Simulation summary

Calculations on δ′-niobium mononitride in P63/mmc, #194 (biaxially strained by +0.8% in the (0001) plane) with DFT (PBE) yield a DOS near EF (about ±0.2 eV) of 0.214 states/eV per atom, an average vF of 4.576 10⁵ m/s, a strain-induced change in total energy of 2.933 meV per atom and a mean in-plane stress (negative in compression) of 5.509 GPa.
Calculations on YFeCu in Imma (+1% biaxial strain in the (001) plane) with DFT (PBE) yield a DOS near EF (about ±0.2 eV) of 1.222 states/eV per atom, an electron spin polarization in an energy window around EF of -52.00 %, a largest single-site spin moment (m_max) of 1.838 Bohr magnetons, a strain-induced change in total energy of 1.326 meV per atom and a mean in-plane stress (negative in compression) of 1.075 GPa.
With DFT (PBEsol), we obtain for Mn3Co3Al2 in P-4m2, #115 a DOS near EF (about ±0.2 eV) of 1.197 states/eV per atom, an electron spin polarization in an energy window around EF of -23.91 % and a largest single-site spin moment (m_max) of 2.444 Bohr magnetons.
With DFT (PBE), we obtain for Mn6IrFeN2 in Fm-3m (-1.2% biaxial strain in the (001) plane) (remark: doubtful) a DOS near EF (about ±0.2 eV) of 1.255 states/eV per atom and a strain-induced change in total energy of 6.446 meV per atom.
With DFT-LDA, we obtain for thorium monosilicide (ThSi) in P63/mmc, #194 (+3% strain applied along the [0001] axis) a DOS near EF (about ±0.2 eV) of 0.421 states/eV per atom, an average vF of 2.648 10⁵ m/s, a strain-induced change in total energy of 14.93 meV per atom and a uniaxial stress (+ tensile, − compressive) of 4.839 GPa.
With r2SCAN meta-GGA, we obtain for ordered HgSe0.5Te0.5 in R-3m, #166 (under 1.5 GPa) a DOS near EF (about ±0.2 eV) of 0.554 states/eV per atom and an average vF of 6.077 10⁵ m/s.
Calculations on MgFe2B2 in I4/mmm, #139 (cell parameters taken from LuFe2B2) with r2SCAN+rVV10 yield a DOS near EF (about ±0.2 eV) of 0.477 states/eV per atom, an electron spin polarization in an energy window around EF of -33.12 % and a largest single-site spin moment (m_max) of 2.021 Bohr magnetons.
Calculations on ZrV2IrSi4 in Pm, #6 (cell parameters taken from ZrTa2IrSi4) with DFT (PBEsol) yield a DOS near EF (about ±0.2 eV) of 0.707 states/eV per atom.
Calculations on Pb2CGe in R3m, #160 with WC yield a DOS near EF (about ±0.2 eV) of 0.242 states/eV per atom and an average vF of 5.820 10⁵ m/s.
With PW91, we obtain for B2 cobalt aluminide in Pm-3m, #221 (under 3 GPa) a DOS near EF (about ±0.2 eV) of 0.414 states/eV per atom and an average vF of 2.864 10⁵ m/s.
Calculations on In in Im-3m with DFT (PBE) (remark: doubtful: the k-mesh, or the interpolation on it, may be too coarse) yield a DOS near EF (about ±0.2 eV) of 0.474 states/eV per atom and an average vF of 14.34 10⁵ m/s.
Calculations on WAs2 in C2/m (+3% uniaxial strain along [100]) with DFT (PBEsol) yield a DOS near EF (about ±0.2 eV) of 0.459 states/eV per atom.
In the lab, Ru (P63/mmc) shows a shear modulus of 172 GPa. In the lab, Ru (hcp, P63/mmc) shows a Young's modulus of 432 GPa. Calculations on Ru in Fm-3m with vdW-DF2 yield a DOS near EF (about ±0.2 eV) of 1.300 states/eV per atom, an average vF of 6.055 10⁵ m/s, a modulus of rigidity (Hill average) of 145.6 GPa, a Young's modulus E in the Hill approximation of 362.3 GPa, a stiffness matrix element C11 of 366.2 GPa and a stiffness matrix element C12 of 170.5 GPa.
Calculations on Cr2CN in P-6m2, #187 (uniaxial ε_[0001] = -4.5%, ε⊥ = 0) with SCAN yield a DOS near EF (about ±0.2 eV) of 0.433 states/eV per atom.
Calculations on TiMoN2 in P-3m1, #164 (cell parameters taken from WMoN2) with DFT (PBE) yield a DOS near EF (about ±0.2 eV) of 0.254 states/eV per atom and an average vF of 3.678 10⁵ m/s.
With DFT-LDA, we obtain for MoNbS4 in P-6m2, #187 (biaxially strained by +2.4% in the (0001) plane) a DOS near EF (about ±0.2 eV) of 0.450 states/eV per atom, a strain-induced change in total energy of 16.12 meV per atom and a mean in-plane stress (negative in compression) of 6.054 GPa.
With DFT (PBE), we obtain for NbMoAl4 in F222, #22 (under 5 GPa) a DOS near EF (about ±0.2 eV) of 0.807 states/eV per atom.
Calculations on ε-tantalum mononitride in P-62m, #189 (biaxially strained by +3% in the (0001) plane) with WC (remark: doubtful) yield a DOS near EF (about ±0.2 eV) of 0.104 states/eV per atom.
Calculations on ordered NiSn0.75Si0.25 in Pm, #6 (+3% biaxial strain in (010), no Poisson relaxation) with rSCAN yield a DOS near EF (about ±0.2 eV) of 0.333 states/eV per atom.
Calculations on vanadium mononitride (VN) in Fm-3m, #225 (cell parameters taken from NbN) with r2SCAN meta-GGA yield a DOS near EF (about ±0.2 eV) of 1.096 states/eV per atom, an average vF of 1.948 10⁵ m/s, an electron spin polarization in an energy window around EF of 85.74 % and a largest single-site spin moment (m_max) of 1.746 Bohr magnetons.
With LDA (VWN), we obtain for FePtNi2 in P2/m, #10 a DOS near EF (about ±0.2 eV) of 1.147 states/eV per atom, an average vF of 2.667 10⁵ m/s, an electron spin polarization in an energy window around EF of -65.04 % and a largest single-site spin moment (m_max) of 2.810 Bohr magnetons.
With r2SCAN meta-GGA, we obtain for TiTaNb2Co4 in Amm2, #38 a DOS near EF (about ±0.2 eV) of 0.828 states/eV per atom.
With DFT (PBEsol), we obtain for Pd2Ni2PtSi3 in Pm, #6 (cell parameters taken from Pd2Ni2GeSi3) a DOS near EF (about ±0.2 eV) of 0.509 states/eV per atom.
With DFT-LDA, we obtain for SnCdSeTe in R3m, #160 a DOS near EF (about ±0.2 eV) of 0.159 states/eV per atom, an average vF of 4.703 10⁵ m/s, a modulus of rigidity (Hill average) of 23.19 GPa, a Young's modulus E in the Hill approximation of 61.50 GPa, a stiffness matrix element C11 of 91.88 GPa and a stiffness matrix element C12 of 43.25 GPa.
With DFT (PBE), we obtain for FeCo2NiB4 in Pm a DOS near EF (about ±0.2 eV) of 0.314 states/eV per atom, an electron spin polarization in an energy window around EF of -28.50 % and a largest single-site spin moment (m_max) of 0.426 Bohr magnetons.
Calculations on AlVS4 in P-6m2, #187 (cell parameters taken from CrVS4) with PBE+D3(BJ) yield a DOS near EF (about ±0.2 eV) of 0.554 states/eV per atom, an electron spin polarization in an energy window around EF of -6.51 % and a largest single-site spin moment (m_max) of 0.529 Bohr magnetons.
With RPBE, we obtain for Ga4As3Bi in Pmm2 (-1.5% biaxial strain in the (001) plane) a DOS near EF (about ±0.2 eV) of 0.014 states/eV per atom.
With DFT (PBE), we obtain for Ba2RuVO6 in P4/mmm (+1% uniaxial strain along [110]) a DOS near EF (about ±0.2 eV) of 0.340 states/eV per atom, a largest single-site spin moment (m_max) of 0.962 Bohr magnetons, a strain-induced change in total energy of 0.926 meV per atom and a uniaxial stress (+ tensile, − compressive) of 2.418 GPa.
With DFT-LDA, we obtain for Co4Al3Fe in P4/mmm, #123 (+3% biaxial strain in (100), no Poisson relaxation) a DOS near EF (about ±0.2 eV) of 0.421 states/eV per atom, an electron spin polarization in an energy window around EF of 39.20 % and a largest single-site spin moment (m_max) of 2.870 Bohr magnetons.
Calculations on Ru2AsS in Pmm2 (at 10 GPa) with DFT-LDA yield a DOS near EF (about ±0.2 eV) of 0.510 states/eV per atom and an average vF of 3.841 10⁵ m/s.
With SCAN, we obtain for PdNi3SiGe3 in Pm a DOS near EF (about ±0.2 eV) of 0.291 states/eV per atom.
With DFT (PBEsol), we obtain for TiPt2NiSi4 in Pm a DOS near EF (about ±0.2 eV) of 0.577 states/eV per atom.